DFT results

With r²SCAN ΔSCF on r²SCAN+rVV10 geometries, we obtain for a surface Al atom (bonded to 6 Ru and Al, and to O of the adsorbate; 0.1 Å above the adsorbate-free surface's top heavy atom; one of 2 alike) beside intact adsorbed Si(OEt)4 on bare RuAl(110) (coverage 1.00 per nm²) (remark: its lab check passed, but had no case like this; at best metastable, as a reacted form is lower) an Al 2p3/2 BE shift from the substrate signal of 0.59 eV, an initial-state contribution to the Al 2p3/2 core-level shift relative to the substrate peak of 0.62 eV and an Al 2p3/2 XPS shift due to final-state effects, measured from the substrate's own peak of -0.03 eV.
Calculations on gaseous BiF4 (name: bismuth tetrafluoride) with PBE0-D3(BJ)//ωB97X-D3(BJ) (remark: not checked against measurements) yield a vertical ionization energy of 11.76 eV, an AIE of 11.40 eV, an EA (vertical) of 4.42 eV, an EA (adiabatic) of 5.14 eV and a vertical detachment energy (VDE) of the anion of 5.61 eV.
Calculations on an O atom (neighbours Ga at 1.77 Å (which has 3 O), Ga at 1.86 Å (4 O); 2.76 Å from the defect) at an O vacancy (charge +1; the missing O was bonded to 2 Ga and 1 Zn; nearest metals Ga at 1.9 Å, Zn at 2.0 Å, Ga at 2.2 Å, Ga at 3.7 Å and Zn at 3.9 Å) in amorphous In-Ga-Zn oxide (In:Ga:Zn = 1:3:2) with HSE06 on r²SCAN geometries (remark: a learned potential made the glass; this form is never the stable one in HSE06) yield a s contribution to the local spin moment in the PAW sphere of 0.004 electrons and an on-site p spin magnetisation within the PAW radius of 0.044 electrons.
Calculations on an excess Ru atom in non-crystalline La2Si2O7 (total cell charge 0, mean over cells of the lowest-energy site) with DD-PBE0 on r²SCAN geometries (remark: not checked against measurements; a learned potential made the glass) yield a dissolution energy with respect to a free Ru atom of -1.90 eV.
With transition-state theory on rev-vdW-DF2//r²SCAN+rVV10, we obtain for the reaction Hf(OtBu)4 → Hf(OtBu)3* + OtBu* (Hf(OtBu)4 = tetrakis(tert-butoxo)hafnium) on Mo(110) (clean surface) (10 Pa gas pressure, 1.54 nm² cell) (remark: this method missed its lab check on sticking probabilities) a log10(r_net / s⁻¹) per site at 150 °C, competing reactions neglected of 4.1, a log10(r_net / s⁻¹) per site at 250 °C, competing reactions neglected of 4.0, a log10(r_net / s⁻¹) per site at 350 °C, competing reactions neglected of 4.0 and a log10(r_net / s⁻¹) per site at 450 °C, competing reactions neglected of 3.7.
With ωB97X-D3(BJ), we obtain for gaseous CoOI⁻ (quartet, anion of: iodooxocobalt) a zero point energy (ZPE) of 0.081 eV.
Calculations on the decomposition of adsorbed SiH4 to adsorbed SiH3 and adsorbed H on silicon-terminated C54 TiSi2(111) with 17.6 preadsorbed titanium atoms per square nanometer (slab cell with a surface area of 1.36 nm²) with harmonic transition-state theory on optB88-vdW//rev-vdW-DF2 (remark: the same calculation in rev-vdW-DF2 missed its lab check on clean surfaces' barriers; an adsorbed state may be short-lived; it may split as it lands; the program warned about an electronic state; the saddle is mainly another motion than the bond's breaking) yield a base-10 logarithm of the forward reaction rate constant in s⁻¹ at 200 °C of 12.0, a base-10 logarithm of the forward reaction rate constant in s⁻¹ at 300 °C of 12.0 and a base-10 logarithm of the forward reaction rate constant in s⁻¹ at 400 °C of 12.0.
With HISS + one-dimensional multiphonon theory with HSE06 coupling, we obtain for an O monovacancy next to a Li-on-Zn substitution in Ga1 In1 O4 Zn1 [#10] (ordered cations, at the O site with nearest neighbours 3 In + 1 Zn (d_avg = 2.12 Å), spin moment 1 μB in the 0 charge state and 0 μB in the -1 charge state) (remark: one charge is never the lowest (negative U); such values missed their lab check badly, and real capture can be far faster) an electron capture cross section by direct multiphonon emission at 300 K for the defect in charge state 0 of 4.4e-14 cm².
With DFT-HSE06, we obtain for a Li-on-Zr substitution in m-ZrO2 (net spin moment: 1 μB for charge 0, 0 μB for charge -1) (remark: such energies were too low in their lab check) a vertical emission energy for recombination of a conduction band electron with the defect in charge state 0 of 2.09 eV and a vertical photoionization energy for electron emission from charge state -1 of 5.11 eV.
With RPBE, we obtain for W_6/TaC(100) (clean surface) (lowest total energy among the structures sampled, no cluster-surface reaction) (remark: the same calculation in r2SCAN+rVV10 missed its lab check; a larger cell may hold a lower, longer shape) a per-atom dissociation energy of the supported cluster into isolated adatoms of 2.05 eV, a reaction energy for cluster(N) → cluster(N−1) + isolated adatom, all adsorbed of 2.02 eV, an E_form per atom (vs. bulk metal) of 1.74 eV, an E_b/n relative to isolated gas-phase atoms (positive = bound) of 5.92 eV, an energy cost of dividing into two surface-bound clusters with 4 and 2 atoms of 2.05 eV and an energy cost of dividing into two surface-bound clusters with 3 and 3 atoms of 3.54 eV.
Calculations on W in place of one Si atom 4.4 Å below the Si-terminated tetragonal MoSi2(112) surface with r²SCAN+rVV10 on rescaled rev-vdW-DF2 geometries (remark: the same calculation in rev-vdW-DF2 missed its lab check on pure metals) yield an energy to replace one silicon atom with tungsten using the elemental solids as reservoirs of 2.73 eV.
Calculations on an O atom (bonded to 2 In and 1 Ga; 3.01 Å from the defect) at an O vacancy (charge 0; the missing O was bonded to 1 In and 2 Ga; nearest metals Ga at 1.5 Å, In at 1.9 Å, Ga at 2.4 Å, Ga at 2.7 Å and Ga at 3.5 Å) in amorphous indium gallium oxide with an atomic In:Ga ratio of 3:1 with DFT-r2SCAN (remark: not checked against measurements; a learned potential made the glass; with the core hole its sign may differ) yield an O 1s XPS binding energy shift (initial-state approximation) referenced to the mean of all O sites in the defect-free film of -0.78 eV and an initial-state contribution to the O 1s binding energy shift, referenced to the same atom with no defect present of -0.18 eV.
Calculations on the gas-phase dissociation GaMe2(NHMe)⁺ → GaMe(NHMe)⁺ + CH3 with ωB97M-V//ωB97X-D3(BJ) (remark: not checked against measurements) yield a D(0 K) of 1.55 eV.
With B2GP-PLYP-D3(BJ)//ωB97X-D3(BJ), we obtain for the gas-phase dissociative ionization e⁻ + Si(OH)2(OEt)2 → Si(OH)(OEt)2⁺ + OH + 2 e⁻ (remark: not checked against measurements) a thermodynamic threshold (T = 0 K) of 11.81 eV.
With B2GP-PLYP-D3(BJ)//ωB97X-D3(BJ), we obtain for electron-impact ion-pair formation from gas-phase C2HF5 giving CHF2CF2⁺ and F⁻ (parent molecule: pentafluoroethane) (remark: not checked against measurements) a thermodynamic threshold (T = 0 K) of 10.84 eV.
Calculations on a surface In atom (bonded to 4 O, and to Cl of the adsorbate; 1.0 Å below the adsorbate-free surface's top heavy atom) beside reacted MoO2Cl2 (split into ClMoO2 (on In and O) and Cl (on In)) on pristine bixbyite-type In2O3(111) (θ = 0.56 nm⁻²) with HSE06 ΔSCF on r²SCAN+rVV10 geometries (remark: its lab check passed, but had no case like this; other products may be lower) yield an In 3d5/2 BE shift from the substrate signal of 0.58 eV.
With optB88-vdW//rev-vdW-DF2, we obtain for surface-bound AlBrI2 on aluminum-terminated Al3Ta(110) (remark: the same calculation in rev-vdW-DF2 missed its lab check) an adsorption energy (negative values indicate binding) of -2.55 eV and a reaction energy to form it from solid aluminum and gaseous HBr, HI and H2 of -5.61 eV.
With DFT-r2SCAN, we obtain for a Cd-on-Si substitution in 4H-SiC [#186] (hexagonal Si site, spin moment 3 μB in charge state +1 and 2 μB in charge state 0) (remark: this method missed its lab check) a (+/0) CTL above the VBM of 0.20 eV and a (+/0) CTL below the CBM of 2.40 eV.
With rev-vdW-DF2//r²SCAN+rVV10, we obtain for the reaction Mo(C6H6)2 → Mo(C6H6)* + C6H6* at a full inhibitor layer of acetic acid (bound by AcOH → C2H3O2* + ½ H2; 7.4 per nm²), less one molecule per cell, on bare W(110) (1.48 nm² cell) (remark: not checked against measurements; a lower path may exist; a structure isn't fully relaxed; a surface atom is drawn up, over an unknown barrier; from a constrained structure, not a true saddle; the inhibitors move aside, over an unknown barrier) an E_TS − E(separated reactants) of 8.46 eV and a change in transition-state energy due to the inhibitor (inhibited − uninhibited, most favorable site on each) of 11.58 eV.
With r²SCAN+rVV10//rev-vdW-DF2, we obtain for SiH/δ-Ni2Si(100), Ni-terminated surface (lattice constants c > a > b) (slab cell with a surface area of 1.05 nm²) (remark: not checked against measurements; the surface itself rearranges) a ΔE_f per adsorbate at 13.4 nm^-2 vs. SiH4(g) and H2(g), mean of -0.69 eV and a ΔE_f per adsorbate at 15.3 nm^-2 vs. SiH4(g) and H2(g), mean of -0.48 eV.
With B3LYP-D4/C-PCM with no outer waters, we obtain for LaF5(OH)³⁻ (aq) (six-coordinate octahedral, total spin 0) a largest harmonic vibrational wave number ν̃ of 3857 cm^-1.
Calculations on a Sn-on-W substitution in 2H-WS2 with r²SCAN+rVV10 yield a shortest Sn–S separation, defect charge -1 of 2.50 angstrom, a Sn off-site displacement, q = -1 of 0.07 angstrom, a shortest Sn–S separation, defect charge -2 of 2.50 angstrom and a Sn off-site displacement, q = -2 of 0.03 angstrom.
With r²SCAN+rVV10 on r²SCAN geometries, we obtain for the recoil ejection of CH3 from the surface of α-cristobalite SiO2(101) with 4.9 Si-CH3 per nm² (kick along the outward normal to the group CH3 as a whole, which has 1 C-Si bond to the surface and whose C lies 0.70 Å below the highest atom, 1.63 nm² cell at 0 K) (remark: not checked against measurements) an energy cost of removing a neutral CH3 group with both fragment and surface held rigid of 4.60 eV.
Calculations on an F atom (in CHF; bonded to C) of reacted CF2 (split into CHF (with H from the slab, on O) and F (on Hf)) on monoclinic HfO2(-111) hydroxylated to 2.3 bridged and 2.3 terminal OH groups/nm² (θ = 0.76 nm⁻²) with HSE06 ΔSCF on r²SCAN+rVV10 geometries (remark: not checked against measurements; other products may be lower; less sure, as electrons probably drifted into a level that the hole pulls down) yield a F 1s XPS chemical shift referenced to the F atom bonded to C in the free CF2 molecule of -1.69 eV.
Calculations on the gas-phase reaction [GeH2]2 → 2 GeH2 with CCSD(T)//PBE0-D3(BJ) (remark: not checked against measurements) yield a 298 K dissociation enthalpy of 188.3 kJ/mol.
With one-shot HSE06 on r²SCAN+rVV10 orbitals and geometries, we obtain for a freestanding (101)-oriented tetragonal Hf0.5Zr0.5O2 (P42/nmc) thin film with a thickness of 2 cation layers (Miller indices referred to a 3.6 × 3.6 × 5.2 Å cell, alternating Hf and Zr planes, 4 H2O adsorbed per 45 Å² cell on each surface) (remark: not checked against measurements; sensitive to the arrangement of H) an ionisation energy change ΔIE from the bare film (bulk band-edge reference, two-face average) of -1.72 eV.
Calculations on the [1-12]-oriented step edge on the (110) face of Cu [#225] (unreconstructed, monatomic step, from vicinal (7 5 -1), terrace width 6.2 Å) with r²SCAN+rVV10 on rescaled PBEsol geometries (remark: rough, as it depends on the slab's thickness; such dipoles came out smaller than the few measured ones) yield a step-edge dipole p_step per unit cell along the step (positive if the work function drops) of 0.024 D.
Calculations on the reaction S-S + HF → S-F + H-S of one molecule with one S-S bond in non-crystalline GeS2 (at one 2.02 Å bond picked for a low product and as typical, with the attacked S bonded to 1 S and 1 Ge, and the leaving S to 1 S and 1 Ge at an angle of 105° to the bond) with transition-state theory on r²SCAN+rVV10 (remark: not checked against measurements; a learned potential made the glass; no tunnelling or back reaction) yield a common logarithm of the preexponential factor A in s⁻¹ (T = 25 °C, zero-point contribution included) of 13.0, a log10 rate coefficient (s⁻¹, molecule already at the bond, 400 °C) of -7.7, a decadic logarithm of the rate in s⁻¹, normalised per bond, with the dissolved molecules in equilibrium with 1 bar of gas at 400 °C of -11.5, a common logarithm of the preexponential factor A in s⁻¹ (T = 400 °C, zero-point contribution included) of 12.5, a log10 rate coefficient (s⁻¹, molecule already at the bond, 900 °C) of 0.7 and a decadic logarithm of the rate in s⁻¹, normalised per bond, with the dissolved molecules in equilibrium with 1 bar of gas at 900 °C of -3.9.
Calculations on Hf-substituted NiSi2(111) (Si-terminated, one Si → Hf, site depth 3.0 Å) with RPBE on rescaled rev-vdW-DF2 geometries (remark: the same calculation in rev-vdW-DF2 missed its lab check on pure metals) yield an energy to replace one silicon atom with hafnium using the elemental solids as reservoirs of -0.24 eV and an E_seg (vs. equivalent site 4.6 Å deep, negative when this site is preferred) of -0.32 eV.
Calculations on an α-phase In2Se3 monolayer (at +4% biaxial strain, in a form with sixfold metals and the middle anion centred (AbCaB), on the polar form's lattice) with DFT-PBEsol (remark: not checked against measurements) yield an energy relative to the polar phase of 230.66 meV per 5-atom cell.
Calculations on gaseous Cr(acac)2⁻ (quartet, anion of: bis(acetylacetonato)chromium) with PBE0-D3(BJ)//ωB97X-D3(BJ) yield a ΔE_elec(sextet − quartet) of 0.31 eV.
Calculations on the reaction WF5* + H2 → WHF4* + HF on amorphous Si3N4 with 4.3 NH2 and 4.3 NH per nm², carrying the product of N-H* + WF6 → N-WF5* + HF (1.16 nm² cell, gas at 10 Pa) with transition-state theory on optB88-vdW//r²SCAN+rVV10 (remark: not checked against measurements; its edge-sharing tetrahedra may be unusually reactive; one patch of a glass that a learned potential made; the adsorbed product is no minimum; the precursor's own reaction is doubtful; the products lie above the transition state; the slab has a lower form) yield a log10(r_net / s⁻¹) per site at 150 °C, competing reactions neglected of -14.2, a log10(r_net / s⁻¹) per site at 250 °C, competing reactions neglected of -10.4, a log10(r_net / s⁻¹) per site at 350 °C, competing reactions neglected of -7.9 and a log10(r_net / s⁻¹) per site at 450 °C, competing reactions neglected of -6.1.